First-principles data

formula	space group	system	theory	remark	result
Si (silicon)	-	Ge_i, total spin moment of 1 μB in the +1 charge state and 0 μB in the 0 charge state, with a metastable structure in the +1 charge state	DFT (r2SCAN)	one charge is never the lowest (negative U); this method missed its lab check	trap level Et − Ev (1+/0) 0.13 eV; trap depth Ec − Et (1+/0) 0.65 eV
MgO (magnesia)	-	F_i	G0W0@r²SCAN + r²SCAN relaxation energies	a lower state may be missing; the guest may have taken a host atom's site; the host's gap may be too narrow; the carriers probably lie mostly on the host's atoms; a doubtful quasiparticle; not converged with the cell's size; not checked against measurements	trap level Et − Ev (1+/1-) 3.54 eV
monoclinic hafnia	-	Co_Hf, total spin moment of 4 μB in the +1 charge state and 5 μB in the 0 charge state, with a metastable structure in the +1 charge state	DD-r²SCAN	the same atoms are lower as another defect; may be a broken-symmetry spin state; the host itself traps this carrier about as well	trap level Et − Ev (1+/0) 0.78 eV; trap depth Ec − Et (1+/0) 5.80 eV
CuAu-ordered AlGaAs2	-	Sb_Al, alloy with ordered site occupancies	DD-RSH-CAM	-	trap level Et − Ev (2+/1+) 0.99 eV; trap depth Ec − Et (2+/1+) 1.04 eV; trap level Et − Ev (1+/0) 1.36 eV; trap depth Ec − Et (1+/0) 0.67 eV
2H-tungsten diselenide	-	Na_i	HSE06 + a hydrogenic model with r²SCAN's band mass	a lower state may be missing; this method missed its lab check	trap level Et − Ev (1+/0) 1.46 eV; trap depth Ec − Et (1+/0) 0.06 eV
zinc-blende cadmium sulphide	-	Sn_Cd	DD-RSH-CAM	a charge may not be stable	trap level Et − Ev (2+/1+) 1.92 eV; trap depth Ec − Et (2+/1+) 0.76 eV; trap level Et − Ev (1+/0) 1.99 eV; trap depth Ec − Et (1+/0) 0.69 eV
InGaZnO4	P2/m	Li on Zn's site next to Sn on In's site, with its cations ordered, in its lowest form at each charge	HSEsol	the pair may not be bound; not checked against measurements	trap level Et − Ev (1+/0) 0.12 eV; pressure dependence of the (+1/0) level above EV, d(ET − EV)/dP -19 meV/GPa; d[EC − ε(+1/0)]/dP 41 meV/GPa
monoclinic zirconium dioxide	-	Pt_Zr, most stable geometry for each charge state	DFT (r2SCAN)	not checked against measurements	trap level Et − Ev (1+/0) 0.38 eV; pressure dependence of the (+1/0) level above EV, d(ET − EV)/dP -1 meV/GPa; d[EC − ε(+1/0)]/dP 2 meV/GPa